Simulation summary

LAK on r²SCAN geometries run on low-density a-InGaZnO4 (ρ = 5.24 g/cm³), O atom (neighbours In at 2.13 Å (which has 5 O), In at 2.16 Å (5 O), In at 2.17 Å (4 O), In at 2.23 Å (6 O); 3.47 Å from the defect) at an O vacancy (charge +1; the missing O was bonded to 1 In and 2 Zn; nearest metals Zn at 2.0 Å, In at 2.2 Å, Zn at 2.9 Å, Ga at 3.1 Å and Ga at 3.3 Å) (remark: not checked against measurements; a learned potential made the glass; it may ionize in a larger cell; this form is never the stable one in HSE06) finished: isotropic ¹⁷O hyperfine coupling = -88.0 MHz, principal ¹⁷O hyperfine value (smallest in size) = -83.0 MHz, principal ¹⁷O hyperfine value (middle in size) = -84.0 MHz, principal ¹⁷O hyperfine value (largest in size) = -98.0 MHz